[DFT-r2SCAN] CoNiSi₄ (cobalt nickel silicide) [P4/mmm]: electrical resistivity along the a axis at 300 K = 6.1 uOhm cm, electrical resistivity along the c axis at 300 K = 6.9 uOhm cm
[DFT-r2SCAN] intermetallic MgAu₂Ga [P6₃/mmc]: electrical resistivity along the a axis at 300 K = 6.7 uOhm cm, electrical resistivity along the c axis at 300 K = 19 uOhm cm
[DFT-r2SCAN] Y₂PS [R3̄m]: electrical resistivity along the a axis at 300 K = 14 uOhm cm, electrical resistivity along the c axis at 300 K = 16 uOhm cm
[DFT-r2SCAN] intermetallic Ho₂Au₂In [P4/mbm]: electrical resistivity along the a axis at 300 K = 65 uOhm cm, electrical resistivity along the c axis at 300 K = 25 uOhm cm
[DFT-r2SCAN] YNi₂P₂ (yttrium nickel phosphide) [I4/mmm]: electrical resistivity along the a axis at 300 K = 21 uOhm cm, electrical resistivity along the c axis at 300 K = 14 uOhm cm
[DFT-r2SCAN] BaMg₂Ge₂ (barium magnesium germanide) [I4/mmm]: electrical resistivity along the a axis at 300 K = 69 uOhm cm, electrical resistivity along the c axis at 300 K = 60 uOhm cm
[DFT-r2SCAN] orthorhombic copper(II) sulfide: electrical resistivity along the a axis at 300 K = 21 uOhm cm, resistivity ρb at T = 300 K = 23 uOhm cm, electrical resistivity along the c axis at 300 K = 200 uOhm cm
[DFT-r2SCAN] D011 nickel trialuminide: electrical resistivity along the a axis at 300 K = 15 uOhm cm, resistivity ρb at T = 300 K = 12 uOhm cm, electrical resistivity along the c axis at 300 K = 15 uOhm cm [expt.: resistivity 28.8 μΩ cm]
[DFT-r2SCAN] ScRuGe [P-62m]: electrical resistivity along the a axis at 300 K = 1100 uOhm cm, electrical resistivity along the c axis at 300 K = 27 uOhm cm
[PBEsol with spin–orbit coupling] intermetallic Hf₆GaBi₂ [P6̄2m]: electrical resistivity along the a axis at 300 K = 140 uOhm cm, electrical resistivity along the c axis at 300 K = 24 uOhm cm
[DFT-r2SCAN] Zr₂Al₄C₅ (zirconium aluminum carbide) [R3̄m]: electrical resistivity along the a axis at 300 K = 42 uOhm cm, electrical resistivity along the c axis at 300 K = 190 uOhm cm
[PBEsol with spin–orbit coupling] intermetallic Zr₅CuBi₃ [P6₃/mcm]: electrical resistivity along the a axis at 300 K = 110 uOhm cm, electrical resistivity along the c axis at 300 K = 25 uOhm cm